Q: What does BLYP give for neutral Al on the Y site in YSc2Al3N6 (#164) (48-site supercell, all Δμ = 0 relative to the elemental phases) (remark: doubtful: it includes the strain energy of another functional's geometry)?
A: The E_form is 0.39 eV.

Q: What does r2SCAN give for Mn substituting for Y in fergusonite YNbO4 (C2/c) (1 in 4)?
A: The substitution energy is 6.82 eV.

Q: What does HSE03 give for a (1 0 0)-oriented surface of Zr4TiIn3 (#139) (d_slab = 4.3 Å)?
A: The electronic density of states near the Fermi level (within about 0.2 eV) is 0.992 states/eV per atom.

Task: estimate the r2SCAN+rVV10 result for Cr incorporated on the In sublattice in chalcopyrite AIS (#122) (site fraction 1/10).
Answer: substitution energy 0.75 eV

Q: What does PBEsol give for a (1 1 0)-oriented surface of Ti3PN (#63) (d_slab = 12.1 Å)?
A: The vacuum work function is 3.74 eV.

Q: What does r2SCAN give for PdNiSn4 (P4/mmm)?
A: The lattice parameter along the a axis is 4.471 angstrom, the c-axis length is 6.421 angstrom, the ρ_calc is 8.279 g/cm^3, the nearest-neighbor distance averaged over all atoms is 2.730 angstrom and the shortest nearest-neighbor distance is 2.719 angstrom.

Q: What does PBEsol give for a neutral As-on-P antisite (site 2 of 3) in InGa6P3As4 (R3m) (42-atom cell, from the pure elements) (remark: doubtful: it relaxed to a cell whose proportions differ from the given one's by over 8%)?
A: The E_form is 0.24 eV.

Q: What does PBEsol give for RbWCl6 (R-3m)?
A: The electronic density of states near the Fermi level (within about 0.2 eV) is 1.259 states/eV per atom, the Hill shear modulus is 4.66 GPa, the VRH Young's modulus is 12.22 GPa, the elastic constant C11 is 14.05 GPa, the elastic constant C12 is 8.03 GPa and the elastic constant C13 is 6.89 GPa.